{"formula": "(0 0 1) NiAl2 surface", "sg": "Immm", "case": "d_slab = 16.0 Å", "xc": "PBEsol", "DOS near E_F (about ±0.2 eV) [states/eV per atom]": 0.477}
{"formula": "In3Ga3TeSe5", "sg": "Pm", "xc": "LDA", "calculated E_g [eV]": 0.00}
{"formula": "Al2O3 (aluminum(III) oxide)", "case": "(0001) slab, ~9 Å thick, outermost Al replaced by In", "xc": "HSE06", "E_vac − E_VBM [eV]": 5.53}
{"formula": "GaPN2O", "sg": "Cm", "xc": "SevenNet-l3i5 (machine-learned potential)", "volume [Å^3/atom]": 12.1}
{"formula": "Sb2S3 (diantimony trisulfide)", "case": "freestanding sheet", "xc": "r2SCAN", "E_vac − E_VBM [eV]": 6.24}
{"formula": "PbI2 (plumbous iodide)", "case": "freestanding sheet", "xc": "PBEsol", "EA [eV]": 3.87}
{"formula": "W3MoGeSi7", "sg": "Cm", "case": "Mo_W^× (site 1 of 3), 36 atoms per supercell", "xc": "PBEsol", "average outward breathing displacement of the defect's nearest neighbours [Å]": -0.003, "largest host-atom relaxation distance [Å]": 0.006}
{"formula": "MnCoPd2", "sg": "Pmmm", "xc": "PBE", "unit-cell parameter a [Å]": 2.771, "unit-cell parameter b [Å]": 3.722, "cell length c [Å]": 5.465, "theoretical density [g/cm³]": 9.627, "average nearest-neighbor distance ⟨d_NN⟩ [Å]": 2.680, "shortest nearest-neighbor distance [Å]": 2.668}